Experiment gives ZnS (F-43m) a band gap of 3.6 eV (sphalerite, at Γ). zinc-blende ZnS [F-43m] was studied in GW (G0W0@PBE), where its computed energy gap equals 3.4 eV.
When Zr3Sn (Pm-3n) is measured, the band gap is 0 eV (A15, a metal, no gap). Within DFT-PBE, A15 Zr3Sn is found to have a computed energy gap of 0.0 eV.
Within DFT-HSE06, magnesium zinc telluride (MgZnTe2) [P-4m2] (-0.5% biaxial strain parallel to (001)) is found to have a computed energy gap of 2.5 eV.
indium scandium nitride (InScN2) [P3m1] (fixed InAlN2 cell) was studied in DFT-PBEsol, where its computed energy gap equals 1.8 eV.
Experimentally, BeTe (F-43m) has a band gap of 2.8 eV (indirect). BeTe [F-43m] was studied in DFT (LDA), where its computed energy gap equals 3.0 eV.
In2AlN3 [P-3m1] was studied in WC, where its computed energy gap equals 1.2 eV.
In the lab, unstrained SiC (3C, F-43m) shows a band gap of 2.2 eV (bulk). 3C-silicon carbide (ε_[110] = +2%, uniaxial) was studied in DFT-HSE06, where its computed energy gap equals 2.1 eV.
Within DFT-PBEsol, GaBP2 [P3m1] is found to have a computed energy gap of 0.2 eV.